Computed values

## YbAl2Ge2 (P-3m1, trigonal)
HSE12s results
electronic density of states near the Fermi level (within about 0.4 eV): 0.101 states/eV per atom

## Ti2MoGa2 (P4/mbm, tetragonal), Ge atom occupying a Ga lattice site (GeGa), 1 in 12
PET-MAD-S 1.6 (machine-learned potential) results
ΔE_sub: -0.71 eV

## MgLa7 (Fm-3m, cubic), neutral vacancy on the La sublattice (VLa) (next to 10 La and 2 Mg), 32-atom cell, Mg-rich
r2SCAN results
energy of formation: 1.55 eV

## Ba4TeSeH4 (Cmmm)
HSE06 results
Debye temperature from elastic constants: 208.2 K